Computed values

Si vacancy plus 4 H atoms near the interface of HfO₂ on an Si(001) substrate, 3.1 Å deep in Si, interface 1, top HfO₂/Si(001) interface; DFT-HSE06 (remark: one site in one model; not checked against measurements); binding energy (positive if bound) relative to 4 separate atoms of interstitial H 7.9 Å into the Si (Fermi level at the CBM of Si): 7.62 eV